(11-20) HfNbWC3 surface in P3m1, No. 156, 4.7 Å slab by r2SCAN+D3(BJ) → surface energy 3.65 J/m2
Ba2MgAg3Zn4 in P-4m2, No. 115 by r2SCAN+SOC → density of states within about 0.4 eV of the Fermi level 0.552 states/eV per atom
(11-20) PbRuTeO6 surface in P312, No. 149, 5.3 Å slab by HSE03 → calculated band gap 1.30 eV
(11-20) ordered Mg0.25Cd0.75S0.25Te0.75 surface in R3m, No. 160, 4.5 Å slab by DFT-r2SCAN → ionization energy 5.93 eV
Mg2LaAs2 in P-3m1, (11-20) surface, 10.9 Å film by DFT-r2SCAN → mean distance to the nearest neighbour 2.723 Å, distance between the film's outermost nuclei 8.867 Å, shortest distance between two atoms 2.618 Å
La2NiGa6 in Fm-3m by DFT-PBEsol → lowest optical phonon at the zone centre (negative if imaginary) 83.19 cm⁻¹
Ag7Cu3 in P4/mmm, (101) surface, 8.4 Å film by DFT-PBEsol → density of states within about 0.2 eV of the Fermi level 0.344 states/eV per atom
LaPd4Ag2 in I4/mmm, No. 139, Cu replacing Ag (CuAg), site fraction 1/8 by DFT-r2SCAN → lattice constant a 6.828 Å, lattice constant c 5.412 Å, mean distance from the doped site to its 10 nearest neighbours 2.738 Å, change in volume per atom -1.157 %
(100) YRh2Ga2 surface in P4/nmm, No. 129, 4.2 Å slab by HISS (remark: doubtful) → density of states within about 0.2 eV of the Fermi level 0.534 states/eV per atom
Hf4CoAg in P4/mmm, (110) surface, 6.7 Å film by DFT-HSE06 → net magnetic moment 0.32 μB/atom
Ag2Cu3 in P4/mmm, No. 123 by PET-OMAD-S (machine-learned potential) → formation energy 0.05 eV/atom
(11-20) MgPb2S2Se surface in P3m1, No. 156, 4.1 Å slab by HSE03 → ionization energy 5.56 eV
ordered W0.5Mo0.5S0.5SeTe0.5 in P3m1, No. 156, neutral S-on-W antisite (SW) (next to 6 Se), 48-atom cell, chemical potentials of the pure elements by r2SCAN+D3(BJ) → formation energy 5.53 eV
FeTeSe in P2/m, No. 10 by DFT-PBEsol → lattice constant a 5.004 Å, lattice constant b 3.696 Å, lattice constant c 5.948 Å
Co2AlGe2 in P-3m1, neutral N interstitial, 30-atom cell, from the pure elements by BEEF-vdW (remark: doubtful: it includes the strain energy of another functional's geometry) → formation energy 2.24 eV
(110) ordered PbSnS1.5Se0.5 surface in P4mm, No. 99, 5.9 Å slab by HISS+SOC → ionization energy 5.00 eV